{"compound": "trigonal Be1 Pb1 Se4 Zn2", "space_group": "P3m1", "method": "r2SCANh", "theoretical band-gap energy [eV]": 1.10}
{"compound": "cubic Ca1 Na3 S4 Y1", "space_group": "P-43m", "method": "PBE0@PBE", "theoretical band-gap energy [eV]": 4.82}
{"compound": "cubic Fe1 Nb6 Pd1", "space_group": "Pm-3", "method": "DFT-HSE06", "theoretical band-gap energy [eV]": 0.00}
{"compound": "monoclinic Ag5 In3", "space_group": "C2/m", "method": "DFT-PBEsol", "theoretical band-gap energy [eV]": 0.00}
{"compound": "phenanthrene (C14H10)", "system": "at 1 GPa", "method": "r2SCAN+D3(BJ)", "theoretical band-gap energy [eV]": 2.87}
{"compound": "B11 TiAu", "space_group": "P4/nmm", "system": "-1.5% biaxial strain in the (110) plane", "method": "DFT-PBEsol", "theoretical band-gap energy [eV]": 0.00}
{"compound": "monoclinic O8 P2 Pb1 Ti1", "space_group": "C2/m", "system": "on the lattice of CaTiP2O8", "method": "DFT-r2SCAN", "theoretical band-gap energy [eV]": 2.65}
{"compound": "tetragonal Ag1 Cd1 Mg1 Sc3", "space_group": "I4/mmm", "system": "+1% biaxial strain in the (110) plane", "method": "r2SCAN+SOC", "theoretical band-gap energy [eV]": 0.00}
{"compound": "trigonal Ca1 Mn2 O8", "space_group": "P-3m1", "method": "DD-RSH-CAM", "theoretical band-gap energy [eV]": 4.55}
{"compound": "Sc3CuO", "space_group": "P4/mbm", "method": "DFT-HSE06", "theoretical band-gap energy [eV]": 0.00}
{"compound": "monoclinic Bi1 S2 Sb3 Se2 Te2", "space_group": "Pm", "system": "-1.2% uniaxial strain along [100]", "method": "HSE06+D3", "theoretical band-gap energy [eV]": 0.61}
{"compound": "As2S2Se", "space_group": "R3m", "system": "+0.5% biaxial strain in the (0001) plane", "method": "HSE06+D3", "theoretical band-gap energy [eV]": 1.14, "lab value": "unstrained As2S2Se (amorphous): optical gap = 1.79 eV (298 K, photon energy where absorption coefficient is about 8 cm-1, optical transmission)"}
{"compound": "monoclinic As1 Sc4 Se4", "space_group": "C2/m", "method": "DFT-HSE06", "theoretical band-gap energy [eV]": 0.00}
{"compound": "cubic ordered W0.125Mo0.875", "space_group": "Fm-3m", "method": "DFT-HSE06", "theoretical band-gap energy [eV]": 0.00}
{"compound": "triclinic Li4H16Sb3PC4O12", "space_group": "P1", "system": "on the lattice of Li4H16As3PC4O12", "method": "r2SCAN+D3(BJ)", "theoretical band-gap energy [eV]": 4.08}
{"compound": "tetragonal Fe2 Mg1 Mn1 N1", "space_group": "P4/mmm", "system": "+2% biaxial strain in the (001) plane", "method": "DFT-HSE06", "theoretical band-gap energy [eV]": 0.00}
{"compound": "Rb2TlAs", "space_group": "Amm2", "method": "CAM-B3LYP", "theoretical band-gap energy [eV]": 2.81}
{"compound": "monoclinic C7H5ClO2", "space_group": "P2_1", "method": "rVV10", "remark": "doubtful: the cell isn't fully relaxed", "theoretical band-gap energy [eV]": 2.17}
{"compound": "triclinic O5 Ta2", "space_group": "P-1", "system": "on the lattice of V2O5", "method": "GW (G0W0 from r2SCAN)", "theoretical band-gap energy [eV]": 4.93, "lab value": "unstrained O5 Ta2 (phase not stated): band gap = 3.9 eV"}
{"compound": "monoclinic ordered TiSe2.5S0.5", "space_group": "Pm", "method": "HSE06+D3(BJ)", "theoretical band-gap energy [eV]": 0.58}
{"compound": "orthorhombic Ni4 Si4 V1 Zr2", "space_group": "Imm2", "method": "DFT-r2SCAN", "theoretical band-gap energy [eV]": 0.00}
{"compound": "orthorhombic O2 Si1", "space_group": "Pnma", "method": "DFT-PBEsol", "theoretical band-gap energy [eV]": 5.80, "lab value": "O2 Si1 (phase not stated): band gap = 9.0 eV (300 K)"}
{"compound": "orthorhombic Mo1 O8 Ta2", "space_group": "Cmm2", "method": "B3LYP", "theoretical band-gap energy [eV]": 2.78}
{"compound": "orthorhombic Pt1 Si1", "space_group": "Pmmn", "method": "DFT-PBEsol", "theoretical band-gap energy [eV]": 0.00, "lab value": "Pt1 Si1 (phase not stated): band gap = 0 eV (metallic, no gap)"}
{"compound": "rhombohedral Gd1 Li1 S2", "space_group": "R-3m", "system": "on the lattice of GdInS2", "method": "DFT-PBEsol", "theoretical band-gap energy [eV]": 1.56}
{"compound": "monoclinic Ir1 Mo8 Nb4 Rh3", "space_group": "Cm", "system": "-3% biaxial strain in the (001) plane", "method": "DFT-HSE06", "theoretical band-gap energy [eV]": 0.00}
{"compound": "orthorhombic Ni1 Os1 Pt1 Rh1", "space_group": "Pmmm", "method": "DFT-r2SCAN", "theoretical band-gap energy [eV]": 0.00}
{"compound": "MgRu2P", "space_group": "Cmcm", "method": "DFT-r2SCAN", "theoretical band-gap energy [eV]": 0.00}
{"compound": "orthorhombic Ga3 Rh4 Sc1", "space_group": "Pmmm", "method": "DFT-PBEsol", "theoretical band-gap energy [eV]": 0.00}
{"compound": "SiGe", "space_group": "P4122", "method": "DFT (LDA)", "theoretical band-gap energy [eV]": 0.31, "lab value": "Si0.5Ge0.5 (alloy, amorphous): optical gap = 1.45 eV (film, hydrogenated a-Si,Ge:H, about 50 at.% Ge, glow discharge, Tauc plot)"}
{"compound": "tetragonal Ga4 Mn1 Ni1", "space_group": "P4/mmm", "system": "on the lattice of MnNiSi4", "method": "DFT (LDA)", "theoretical band-gap energy [eV]": 0.00}
{"compound": "tetragonal Mn1 Ta1 Ti2", "space_group": "I4/mmm", "method": "WC", "theoretical band-gap energy [eV]": 0.00}